Simulation summary

PBEsol gives ordered Sn₀.₂₅Si₀.₇₅ [P4̄m2, #115] an average volume per atom of 23.2 Å^3/atom.